Computed values

Formula, Theory, Remark, log10 k_HPL at 100 °C (k in cm³/molecule/s), log10 k_HPL at 200 °C (k in cm³/molecule/s), log10 k_HPL at 300 °C (k in cm³/molecule/s), log10 k_HPL at 400 °C (k in cm³/molecule/s)
gas-phase conversion of InF3 to In(SiH3)F2 via silylation by SiH4 with release of HF, transition-state theory with Eckart tunneling on PBE0-D3(BJ)//ωB97X-D3(BJ), not checked against measurements, -21.6, -19.7, -18.4, -17.4